Simulation summary

ordered Hg₀.₅Zn₀.₅S(112̄0) slab in P3m1, no. 156, 4.0 Å film
functional: rev-vdW-DF2
electron affinity: 4.14 eV

ordered Hf₀.₅Zr₀.₅O₂(010) slab in Pmmn, no. 59, 3.6 Å film
functional: HSE06@PBE
electron affinity: 1.88 eV

BaS2 in Cmcm, (001) surface, 6.0 Å film
functional: RPBE
electron affinity: 2.46 eV

AsGa₂InP₂, slab cut parallel to the (100) plane, about 8 Å thick (on the ordered crystal's own axes), with N for the outermost As
functional: PBE+D3
electron affinity: 4.22 eV

ordered As₂S₁.₅Se₁.₅ in Cm, no. 8, ultrathin sheet, 3 layers
functional: PBEsol+D3(BJ)
remark: doubtful
electron affinity: 4.36 eV

CdInO₄Sc(112̄0) slab in R3m, no. 160, 3.4 Å film
functional: DFT-r2SCAN
electron affinity: 3.82 eV

δ-GaSe, ultrathin sheet, 1 layer
functional: HSE06@PBE
electron affinity: 3.33 eV
experiment: GaSe (phase not stated): electron affinity 3.35 eV

IOY in P4/nmm, no. 129, ultrathin sheet, 1 layer
functional: PBE0@PBE
electron affinity: 1.94 eV

Si(111) slab, 12.6 Å film, hydrogen-capped
functional: DFT-PBEsol
electron affinity: 3.86 eV

PbMgSe2 in R-3m, (11-20) surface, 4.1 Å film
functional: DFT-PBEsol
electron affinity: 3.05 eV

beta-N₄Si₃(0001) slab in P6₃/m, no. 176, 4.4 Å film
functional: DFT-r2SCAN
electron affinity: 4.34 eV
experiment: N4Si3 (amorphous): electron affinity 2 eV

In2SbAs in P-4m2, (100) surface, 20.4 Å film
functional: r²SCAN+D3(BJ)
electron affinity: 4.44 eV

BiSbSe₃ in R3m, no. 160, ultrathin sheet, 3 layers
functional: PBE+D3(BJ)
remark: doubtful
electron affinity: 4.99 eV

ordered In₀.₅Ga₀.₅Se in Cm, no. 8, ultrathin sheet, 1 layer
functional: r²SCAN+rVV10
electron affinity: 4.10 eV

3R-MoSSe in R3m, sheet, 1 layer
functional: WC
remark: doubtful
electron affinity: 3.79 eV

CdSb-type AsZn(100) slab, 8.6 Å film
functional: HSE06@PBE
electron affinity: 4.07 eV

ordered In₀.₇₅Ga₀.₂₅Se₀.₇₅S₀.₂₅ in Cm, no. 8, ultrathin sheet, 1 layer
functional: PBE+D4
remark: doubtful
electron affinity: 4.22 eV

tetragonal γ-AlLiO₂(001) slab, 4.7 Å film
functional: HSE06@PBE
electron affinity: 2.27 eV

AlBN2 in Cm, (010) surface, 8.2 Å film
functional: DFT-PBEsol
electron affinity: 2.74 eV

Ge₂Si(100) slab in Pmn2₁, no. 31, 7.8 Å film, hydrogen-capped
functional: RPBE
electron affinity: 3.21 eV

AsIMg₂(112̄0) slab in R3m, no. 160, 11.2 Å film
functional: HSE06@PBE
electron affinity: 3.48 eV

CsI, slab cut parallel to the (110) plane, about 10 Å thick, with Rb for the outermost Cs
functional: DFT-HSE06
electron affinity: 1.80 eV

MoNbReS₆ in Cm, no. 8, ultrathin sheet, 3 layers
functional: r²SCAN+D3(BJ)-ATM
remark: doubtful
electron affinity: 4.67 eV

low cristobalite (O₂Si), (100) surface, 5.0 Å film
functional: DFT (LDA)
electron affinity: 3.35 eV
experiment: O2Si (amorphous): electron affinity 0.9 eV (298 K)